First-principles data

When orthorhombic FeBiO3 (under 2 GPa pressure) is calculated with HSE06 (remark: not the ground state), the net magnetization is 1.00 Bohr magnetons per atom. When FeBiO3 (perovskite) is measured, the saturation moment per atom is 0.01 μB (in a saturating field, 5 K, weak ferromagnetism of canted antiferromagnet, epitaxial film, SQUID magnetometry).
When Pt2CuPbO6 in Cmmm, #65 (at the lattice parameters of PbPdPt2O6) is calculated with r2SCAN, the net magnetization is 0.07 Bohr magnetons per atom.
When HfMnCoPt in Pmmm is calculated with PBEsol+SOC, the net magnetization is 0.94 Bohr magnetons per atom.
When CrFCl2 in Immm (+2% biaxial strain in the (001) plane) is calculated with SCAN, the net magnetization is 0.75 Bohr magnetons per atom.
We ran optB86b-vdW+U on U3O8 in Cmmm (started as C222) and found that its net magnetization is 0.18 Bohr magnetons per atom.
When CoRh8 in I4/mmm, #139 (under 4 GPa pressure) is calculated with PBEsol, the net magnetization is 0.16 Bohr magnetons per atom.
We ran EV93 on FeZn6 in Fm-3m (+2% biaxial strain in the (111) plane) and found that its net magnetization is 0.19 Bohr magnetons per atom.
When Rb2MnI6 in Fm-3m is calculated with r2SCAN, the net magnetization is 0.34 Bohr magnetons per atom.
When AlNiPtMn in F-43m, #216 (under 4 GPa pressure) is calculated with r2SCAN, the net magnetization is 1.13 Bohr magnetons per atom.
We ran PBEsol on Mn4PAs3 in Pm, #6 (+2.4% [001] uniaxial strain) and found that its net magnetization is 0.76 Bohr magnetons per atom.
We ran HSE06 on Pd5Mn in Amm2, #38 (+0.75% [100] uniaxial strain) and found that its net magnetization is 0.07 Bohr magnetons per atom.
We ran HSE06 on Ni3Fe8Mn in Pmmm, #47 (under 2.5 GPa pressure) and found that its net magnetization is 2.54 Bohr magnetons per atom.
We ran r2SCAN on UPtSn in P-62m and found that its net magnetization is 1.02 Bohr magnetons per atom.
When Cu3CaSiGe3O12 in R-3, #148 is calculated with rSCAN, the net magnetization is 0.15 Bohr magnetons per atom.
When Au5Cr3 in Cmmm, #65 is calculated with r2SCAN (remark: not the ground state), the net magnetization is 1.60 Bohr magnetons per atom.
We ran r2SCAN on MnBaSb2O8 in C2/m, #12 (UUD spin structure) and found that its net magnetization is 0.08 Bohr magnetons per atom.